Simulation summary

Crystal, Symmetry, Theory, Enthalpy of formation [eV/atom]
Al12 K3 N10 O4, I-4m2, r2SCAN+rVV10, -1.85
Li1 O13 Sc1 Sn2 Ta2 Zr1, P21, HSE, -2.68